Calculated properties

| Crystal | Symmetry | System | Method | Remark | Result |
|---|---|---|---|---|---|
| wurtzite AlN | P63mc | Hf on Al's site next to Zr on Al's site, in its lowest form at each charge | DD-r²SCAN | not checked against measurements | ΔV_rel (q = -1, EF = EV) 18.9 Å³; defect relaxation volume in charge state -1 at EF = E_CBM 11.9 Å³; sensitivity of the defect formation energy to biaxial tensile strain in the (001) plane, charge state -1, electron chemical potential at the VBM -682 meV/%; minimum ∂E_form/∂ε over orientations, uniaxial tension along [100] with lateral relaxation, charge state -1, Fermi level at Ev -272 meV/%; strain coefficient of the formation energy (tension positive) for uniaxial loading along [100] with free lateral relaxation, most positive over orientations, charge -1, Fermi level at EV -228 meV/% |
| monoclinic HfO2 | P21/c, No. 14 | nearest-neighbor Vac_O–Zr_Hf pair, charge +1, spin 1/2, on the O site with 3 Hf at a mean 2.08 Å, about C1 symmetry, nucleus: Hf with 6 O at 2.03 to 2.22 Å, 3.43 Å from the atom with the most spin | PBEsol on HSE06 geometries | the isotropic part lacks core polarization | Hf-177 isotropic HFCC 61.7 MHz; ¹⁷⁷Hf anisotropic hyperfine parameter b (A∥ = a + 2b) 9.10 MHz |
| amorphous-phase Ga2O3 | - | Ga atom (bonded to 5 O and 1 H; to 5 O without the defect; 2.02 Å from the defect) at interstitial H (charge -1; as H on metal; nearest metals Ga at 1.6 Å, Ga at 2.0 Å, Ga at 2.7 Å, Ga at 2.9 Å and Ga at 2.9 Å) | r²SCAN | not checked against measurements; a learned potential made the glass; usually not the lowest form at this charge; without the cell's charged background, about 0.2 eV higher per unit of positive charge; with the core hole its sign may differ | initial-state Ga 1s core-level shift (CLS) from the mean Ga binding energy in the defect-free film -0.23 eV; initial-state Ga 1s core-level binding energy shift relative to the same atom in the defect-free structure -0.35 eV |
| alpha-quartz SiO2 | P3221 | Mg on Si's site next to a vacancy of O, net spin 1 μB at charge -1 and 0 μB at charge -2, in a metastable form at charge -2 | DD-r²SCAN | such values missed their lab check | Eem^vert (e⁻ capture, initial q = -1) 1.33 eV; vertical photoionization energy for electron emission from charge state -2 5.12 eV; photon energy of vertical emission on hole capture at charge -2, if radiative 5.46 eV; vertical photoionization energy for hole emission from charge state -1 9.25 eV |
| reaction Ru(dmpd)2* → Ru(dmpd)* + dmpd* on Ru(0001) precovered with 3.8 NH per nm² | - | 1.59 nm² cell, dmpd: 2,4-dimethylpentadienyl | optB88-vdW//rev-vdW-DF2 | the same calculation in rev-vdW-DF2 missed its lab check on clean surfaces' barriers; the path may rise further; only an estimate, as no saddle converged | reaction barrier measured from the adsorbed reactant 0.44 eV |
| non-crystalline Ga-Zn oxide of metal composition Ga:Zn = 2:1 | - | O atom (bonded to 2 Ga and 1 Zn; 2.87 Å from the defect) at an O vacancy holding two H (charge +2; as one H on metal and a hydroxyl; the missing O was bonded to 2 Ga and 1 Zn; nearest metals Ga at 1.7 Å, Zn at 2.0 Å, Ga at 2.5 Å, Zn at 2.9 Å and Ga at 3.1 Å) | r²SCAN | such values missed their lab check; a learned potential made the glass; includes a lasting rearrangement of the glass | nuclear quadrupole coupling constant C_Q of ¹⁷O 4.63 MHz; EFG tensor asymmetry 0.45 |
| GaN | - | nearest-neighbor Vac_Ga–Sc_Ga pair, charge 0, spin 3/2, about Cs symmetry, nucleus: Ga with 4 N at 1.93 to 1.95 Å, 1.93 Å from the atom with the most spin, mean of 2 alike | PBEsol on HSE06 geometries | the isotropic part lacks core polarization | ⁶⁹Ga isotropic hyperfine coupling -28.6 MHz; ⁶⁹Ga anisotropic hyperfine parameter b (A∥ = a + 2b) 0.05 MHz |
| cubic Zn7MgSe8 | F-43m, No. 216 | Sb_Mg center, ordered phase of the alloy | DD-RSH-CAM | - | nearest-neighbour Sb–Se distance, charge state 0 2.69 Å; displacement of Sb from the lattice site in charge state 0 0.89 Å; nearest-neighbour Sb–Zn distance, charge state -1 2.73 Å; displacement of Sb from the lattice site in charge state -1 0.84 Å |
| h-BN | P63/mmc, No. 194 | nearest-neighbor Si_B–Al_B pair, at the measured lattice, charge 0, spin 1/2, about C1 symmetry, nucleus: N with 2 B at 1.43 to 1.44 Å and 1 Si at 1.71 Å, 1.71 Å from the atom with the most spin | HSE | - | ¹⁴N principal hyperfine coupling constant (smallest in magnitude) 15.4 MHz; ¹⁴N A-tensor eigenvalue of intermediate magnitude 15.6 MHz; ¹⁴N HFC tensor principal value of greatest magnitude 24.1 MHz; core polarisation term of the ¹⁴N isotropic HFCC -2.29 MHz |
| reaction Ni(iPr-dad)2(g) + SiH3Cl(g) → NiSi(s) + 2 iPr-dad(g) + H2(g) + HCl(g) | - | iPr-dad: 1,4-diisopropyl-1,4-diazabutadiene | optB88-vdW//rev-vdW-DF2 | this method missed its lab check, putting depositions too far uphill | electronic energy of reaction 0.71 eV; free energy change of the reaction at 200 °C, 1 bar of each gas -0.96 eV; free energy change of the reaction at 300 °C, 1 bar of each gas -1.29 eV; free energy change of the reaction at 400 °C, 1 bar of each gas -1.61 eV |
| interfacial diffusion of Pd at the Cu(111)/β-Si3N4(0001) coincidence interface | - | 9:1 supercell match, relative rotation 0°, with the strain (-0.3% and -0.3%) applied to Si3N4 | RPBE | the same calculation in r2SCAN missed its lab check; an idealized interface | ΔE for moving the solute from its most stable bulk Cu site to the segregation site (negative = downhill) -0.12 eV |
| hexagonal La2O3 | P-3m1, No. 164 | Bi_La center, net magnetization 1 μB (q = -1), 0 μB (q = -2) | HISS | one charge is never the lowest (negative U); the same atoms are lower as another defect; the host also self-traps holes; such values missed their lab check | photon energy of vertical emission on hole capture at charge -2, if radiative 3.05 eV; vertical photoionization energy for hole emission from charge state -1 5.54 eV |
| monoclinic ZrO2 | P21/c | Fe on Zr's site, net spin 6 μB at charge +2 and 5 μB at charge +1 | r²SCAN | the spin is unsure; one charge would lose its carrier to a band; such energies were too low in their lab check | Eem^vert (e⁻ capture, initial q = +2) 3.53 eV |
| clean W(110) | - | C atom (bonded to H, 2 C and Mo, and to W of the surface; C-C 1.45 to 1.53 Å, C-Mo 2.32 Å, C-surface W 2.33 Å) of intact adsorbed Mo(C6H6)2, adsorbed at a surface density of 0.88 × 10¹⁴ per cm² | r²SCAN ΔSCF on r²SCAN+rVV10 geometries | its lab check passed, but had no case like this; partly dissociated, with a bond stretched by over 18% | C 1s binding energy (referenced to the Fermi level, calibrated to one measured line) 284.25 eV |
| RuF2 + H → RuF + HF reaction with all species adsorbed on Al/Ru-terminated RuAl(110) | - | - | optB88-vdW//rev-vdW-DF2 | the same calculation in rev-vdW-DF2 missed its lab check; the saddle is only one stage's, and another may be higher; DFT didn't follow the whole path | ETS − EIS, with the reactants adsorbed separately as the initial state 1.66 eV |
| Sb_2O≡Ga• centre near the interface of Al2O3 on Ga-terminated GaSb(001) | - | 0.2 Å into the GaSb from interface 1, the upper cation-terminated (001) face of GaSb against Al2O3, total charge 0, reaction: Ga• + HF → Ga-F + H | r²SCAN | one path at one site in one model; the released atom ends up bonded, not free; an end point may not be fully relaxed; the path dips below its start; the path dips below its end; the reactants have a lower arrangement; the products have a lower arrangement; not checked against measurements | energy change of the reaction (products minus reactants) -0.26 eV |
| corundum (Al2O3) | - | Hg_Al center, charge 0, spin 1/2, about C1 symmetry, nucleus: Hg with 6 O at 2.05 to 2.31 Å, part of the defect, 2.2 Å from the atom with the most spin | PBEsol on HSE06 geometries | the isotropic part lacks core polarization | ¹⁹⁹Hg isotropic hyperfine coupling constant A_iso -569 MHz; anisotropic ¹⁹⁹Hg hyperfine constant b (A∥ = a + 2b) 136 MHz |
| gaseous NiCpF | - | name: (cyclopentadienyl)fluoronickel | G0W0@ωB97X-D3(BJ)//ωB97X-D3(BJ) | not checked against measurements | EB of occupied level 19 (numbered from the HOMO, degenerate levels grouped) 18.8 eV; EB of occupied level 20 (numbered from the HOMO, degenerate levels grouped) 23.4 eV; EB of occupied level 21 (numbered from the HOMO, degenerate levels grouped) 28.0 eV; EB of occupied level 22 (numbered from the HOMO, degenerate levels grouped) 33.7 eV |
| Si | - | nearest-neighbor Fe_i–Au_Si pair, charge -1, spin 2, about Cs symmetry, nucleus: Fe with 9 Si at 2.41 to 2.88 Å and 1 Au at 2.53 Å, part of the defect and with the most spin | DD-PBE0 on HSE06 geometries | transition-metal guests' couplings missed their lab check; the ground state is unsure; the orbital term is left out, and may be large | isotropic component of the ⁵⁷Fe A tensor -2.13 MHz; axial component T of the ⁵⁷Fe hyperfine tensor (A∥ = a_iso + 2T) 1.17 MHz |
| aqueous oxidation of the Ge-Ge bond of GeH3-GeH3 (a cluster model of germanium) by H2SO5 | - | +3 explicit H2O, [preassociated etchant] = 1 M, one-step oxidation | ωB97M-V/SMD//B3LYP-D4 | this method missed its lab check; B3LYP-D4 and ωB97M-V disagree, so the saddle may be misplaced; probably too high, as this functional overestimates saddles with a long O-O bond; ωB97M-V's barriers for Ge and SiGe are far above those from measured etch rates | contribution of the gas-phase electronic energy to Δ‡G at T = 25 °C 106.3 kJ/mol; continuum solvation component of the Gibbs free energy barrier at 25 °C 6.4 kJ/mol; ΔZPVE term in ΔG‡ (25 °C) -4.3 kJ/mol; thermal enthalpy term ΔH‡_therm of the Gibbs energy of activation at 25 °C 2.7 kJ/mol; activation entropy term −TΔS‡ at 25 °C 42.2 kJ/mol |
| transition state of the gas-phase ligand exchange VOCl3 + Al(N(CH3)2)3 → VO(N(CH3)2)Cl2 + Al(N(CH3)2)2Cl | - | step 1 of 2 on the singlet surface | ωB97X-D3(BJ) | - | magnitude of ν_imag 70 1/cm; Hirshfeld fragment charge (first reactant) -0.17 e |
| bixbyite In2O3 | - | Na_In center, In(C2) site, q = -2 | GGA-PBEsol | - | on-site spring constant k_min of sodium in the most compliant direction 3.5 eV/Å²; on-site force constant of Na along the intermediate principal axis 5.2 eV/Å²; Na self-force constant along the stiffest principal axis 6.0 eV/Å² |
| reaction Ir(C2H4)(Cp)* → Ir(Cp)* + C2H4* on Ir(100) | - | - | harmonic transition-state theory on optB88-vdW//rev-vdW-DF2 | the same calculation in rev-vdW-DF2 missed its lab check on barriers; an adsorbate's ring lies on the surface, and has nearly left its metal; close to its periodic image, so may depend on the cell's size | log10 of the rate constant of the forward reaction in s⁻¹ at 200 °C 1.9; log10 of the rate constant of the forward reaction in s⁻¹ at 300 °C 3.7; log10 of the rate constant of the forward reaction in s⁻¹ at 400 °C 5.0 |
| amorphous InGaZnO_x (In/Ga/Zn molar ratio 3/2/1) | - | Ga atom (bonded to 4 O; 3.24 Å from the defect) at interstitial H (charge +1; as a hydroxyl; nearest metals In at 2.5 Å, Zn at 2.5 Å, Zn at 2.8 Å, In at 2.9 Å and In at 3.0 Å) | HSE06 on r²SCAN geometries | such values missed their lab check; a learned potential made the glass | ⁷¹Ga C_Q 13.7 MHz |